When tetragonal MnCaSi (space group P4/nmm) is calculated with r2SCAN+rVV10 (remark: doubtful: it includes the strain energy of another functional's geometry), the formation energy per atom is -0.36 eV per atom.

When monoclinic Ga<sub>3</sub>InAl<sub>2</sub>N<sub>6</sub> (space group C2/m) is calculated with PBE, the formation energy per atom is -0.24 eV per atom.

We ran r2SCAN+rVV10 on rhombohedral GeSb<sub>2</sub>Se<sub>4</sub> (space group R3m) and found that its formation energy per atom is -0.23 eV per atom.

When monoclinic SnTaS<sub>2</sub>Se<sub>2</sub> (space group Pm) is calculated with r2SCAN+rVV10 (remark: doubtful: it includes the strain energy of another functional's geometry), the formation energy per atom is -0.77 eV per atom.

We ran rSCAN on HgZnSeTe (space group R3m) (remark: doubtful: it includes the strain energy of another functional's geometry) and found that its formation energy per atom is -0.46 eV per atom.

We ran LAK on rhombohedral Al<sub>9</sub>Sr<sub>2</sub>Ba<sub>3</sub> (space group R3m) (remark: doubtful: it includes the strain energy of another functional's geometry) and found that its formation energy per atom is -0.22 eV per atom.

We ran LDA on monoclinic MoWTe<sub>4</sub> (space group C2/m) (remark: doubtful: it includes the strain energy of another functional's geometry) and found that its formation energy per atom is -0.19 eV per atom.

When 2H-AlP is calculated with AM05 (remark: doubtful: it includes the strain energy of another functional's geometry), the formation energy per atom is -0.53 eV per atom. In experiments on AlP (F-43m), the formation enthalpy is -166.5 kJ/mol, or -0.8628 eV/atom (single crystal, 298 K).

When monoclinic ZrHfO<sub>4</sub> (space group P2<sub>1</sub>) is calculated with MACE-MPA-0 (machine-learned potential), the formation energy per atom is -3.63 eV per atom.

When monoclinic Pt<sub>2</sub>STe (space group P2<sub>1</sub>/m) is calculated with PET-OMAD-S (machine-learned potential), the formation energy per atom is -0.29 eV per atom.

We ran r2SCAN+D4 on rhombohedral InSbSe<sub>3</sub> (space group R3m) (remark: doubtful: it includes the strain energy of another functional's geometry) and found that its formation energy per atom is -0.48 eV per atom.

When a sheet of WMo2S3Se3 (space group Cm) (1 layer) is calculated with optB88-vdW (remark: doubtful: it includes the strain energy of another functional's geometry), the formation energy per atom is -0.75 eV per atom.